{"compound": "(111)-oriented cubic PbF2 surface", "system": "10.4-Å-thick slab", "method": "GGA-PBE", "calculated band gap [eV]": 4.25, "observed": "bulk PbF2 (cubic, Fm-3m): band gap 5.0 eV"}
{"compound": "(11-20)-oriented AlInNSb surface", "space_group": "P3m1", "system": "3.9-Å-thick slab", "method": "GGA-PBEsol", "calculated band gap [eV]": 1.49}
{"compound": "HgCdTe2", "space_group": "Pmc21", "method": "r²SCAN", "calculated band gap [eV]": 0.32}
{"compound": "SiO2", "space_group": "I41/amd", "system": "(100) surface, 3.5 Å film", "method": "GGA-PBE", "calculated band gap [eV]": 4.89, "observed": "bulk SiO2 (amorphous): band gap 9.3 eV (photoconductivity)"}
{"compound": "GaAlZnP2I2", "system": "two-dimensional crystal", "method": "optB88-vdW", "calculated band gap [eV]": 1.70}
{"compound": "Hf2SnGeO8", "space_group": "Pm", "method": "r2SCANh", "calculated band gap [eV]": 4.36}
{"compound": "HgPb2Sn", "space_group": "Cm", "system": "(010) surface, 5.1 Å film", "method": "GGA-PBEsol", "calculated band gap [eV]": 0.00}
{"compound": "(001)-oriented Ni4LuAs2 surface", "space_group": "P42/mnm", "system": "3.7-Å-thick slab", "method": "GGA-PBEsol", "calculated band gap [eV]": 0.00}
{"compound": "InBi", "space_group": "P4/nmm", "system": "(100) surface, 7.4 Å film", "method": "PW91", "calculated band gap [eV]": 0.00}
{"compound": "Sn3MgO4", "space_group": "I4mm", "method": "PBE0@PBE", "calculated band gap [eV]": 2.59}
{"compound": "Ge3Si", "space_group": "R3m", "system": "(11-20) surface, 7.9 Å film, hydrogen-capped", "method": "PBE+D3", "calculated band gap [eV]": 1.32}
{"compound": "TiWTe3Se", "system": "two-dimensional crystal", "method": "r²SCAN", "calculated band gap [eV]": 0.00}
{"compound": "(100)-oriented Al2GaN2As surface", "space_group": "P21", "system": "5.2-Å-thick slab", "method": "PBE+D3(BJ)", "calculated band gap [eV]": 1.58}
{"compound": "Al2O3", "space_group": "R3m", "method": "HSE06", "calculated band gap [eV]": 5.95, "observed": "Al2O3 (α, R-3c): band gap 8.8 eV (300 K)"}
{"compound": "Pt3Ni3Zr4Hf2Ge6", "space_group": "P-4m2", "method": "GGA-PBE", "calculated band gap [eV]": 0.49}
{"compound": "SnPbS2", "system": "(110) film, about 12 Å thick ({100} on the underlying cubic axes)", "method": "HSE06@PBE", "calculated band gap [eV]": 1.57}